First-principles data

monoclinic SiSSe (C2/m), Ga_Si center, 1 in 12
functional: DFT-LDA
remark: doubtful: the moment doesn't fit the electron count, so bands are partly filled on this k-mesh
total spin magnetic moment of the cell: 0.558 μB
max. atomic spin moment ms: 0.113 μB

TaCo2B4 (Immm), neutral O interstitial, 35-atom cell, from the pure elements
functional: r²SCAN
formation enthalpy: 3.47 eV